Calculated properties

At the r²SCAN+rVV10 level, the etch step (*O)SiF3 + HF(g) + H2O(g) → *OH + H2O(g) + SiF4(g) (HF breaking the last Si-O back bond, with H2O as the proton's relay; once the site has reacted with 2 HF) on amorphous SiO2 surface with 1.4 free OH/nm² (at the Si that starts bonded to F at 1.56, F at 1.57, F at 1.58 and O at 1.59 Å, whose 1.59 Å bond breaks, 1.45 nm² cell) (remark: one patch of a glass that a learned potential made; one site of one small amorphous model; the saddle covers only a later part of the step; the surface is metastable, as it has a lower form) shows a change in the cell's outward dipole (at the transition state, from the surface before the step) of -0.03 e Å.